Computed values

| Crystal | Space group | Case | Functional | Remark | Result |
|---|---|---|---|---|---|
| bare InP(110) | - | reaction SiH4(g) → SiH3* + H* (dissociative adsorption; SiH3 goes to the P atom and H to the In atom) at two bonded surface atoms (bare In and bare P), 1.47 nm² supercell | transition-state theory on RPBE//r2SCAN+rVV10 | r2SCAN+rVV10 missed its lab check on barriers | log10 of the rate of crossing the barrier in s⁻¹ (from the gas at 1 Torr, per free site, 400 °C) -6.5; log10 of the rate of crossing the barrier in s⁻¹ (from the gas at 1 Torr, per free site, 550 °C) -4.6; log10 of the rate of crossing the barrier in s⁻¹ (from the gas at 1 Torr, per free site, 700 °C) -3.3 |
| clean (110) facet of W | - | reaction Ta(NMe2)5 → Ta(NMe2)4* + NMe2* (Ta(NMe2)5 = pentakis(dimethylamido)tantalum) at a full inhibitor layer of acetylacetone (enol) (bound by Hacac → C5H7O2* + ½ H2; 2.7 per nm²), less one molecule per cell,, 1.48 nm² periodic slab, gas held at 10 Pa | transition-state theory on optB88-vdW//r2SCAN+rVV10 | not checked against measurements; a product has no bond to the surface, and might desorb; the product can fall back, so it assumes a further step that takes 1 s; with estimated vibrations | log10 of the net rate per site in s⁻¹, ignoring competing reactions (150 °C) -9.1; log10 of the net rate per site in s⁻¹, ignoring competing reactions (250 °C) -8.7; log10 of the net rate per site in s⁻¹, ignoring competing reactions (350 °C) -9.7 |
| amorphous InGaZnO₄ quenched at 270 K/ps | - | Zn atom (bonded to 4 O at 1.90 to 2.00 Å), non-defective cell, melt-quench realization 1 | r2SCAN with semicore states | such values missed their lab check; a learned potential made the glass | quadrupole coupling C_Q of ⁶⁷Zn -20.8 MHz |
| C (carbon) | Fd-3m, no. 227 | antimony on a lattice site, total magnetic moment 0 μB for q = +1 and 1 μB for q = 0 | r2SCAN meta-GGA | one charge would lose its carrier to a band; depends on the cell's size | mass-weighted displacement ΔQ between the charge states (+1/0) 0.60 amu^½ Å; largest displacement of an atom between the charge states (+1/0) 0.05 Å |
| the gas-phase reaction W(CO)4 → W(CO)3 + CO | - | - | PBE0-D3(BJ) | this method missed its lab check | bond dissociation enthalpy at 298 K 197.7 kJ/mol; reaction entropy at 298 K and 1 bar 147 J/(mol K) |
| tetragonal (P42/nmc) ZrO2 with Y on 6.25% of the cation sites and Nb on 6.25% of the cation sites | - | clamped to the polar phase's (001) plane at 0% biaxial strain, in its own lowest orientation, one quasi-random Zr28Y2Nb2O64 cell | DFT-LDA | not checked against measurements | shortest edge of the pseudocubic cell 5.023 Å; middle edge of the pseudocubic cell 5.029 Å; longest edge of the pseudocubic cell 5.217 Å |
| adsorbate-free α-Al₂O₃(0001) | - | ordered monolayer of the carboxylic acid C13H23F3O2 (R-COOH → RCOO* + H*, R = 12,12,12-trifluorododecyl, H* on a surface anion), molecular coverage 3.41 nm⁻², 2 per periodic cell | optB88-vdW on rev-vdW-DF2 geometries | this kind of calculation missed its lab check; such changes were mostly too negative | change in work function on coating (the step in the vacuum level, with no band bending) 0.46 eV |
| loss of I⁻ from SeI₂ on gas-phase electron attachment to leave neutral SeI | - | - | PBE0-D3(BJ)//ωB97X-D3(BJ) | not checked against measurements | thermochemical threshold energy at 0 K -1.40 eV |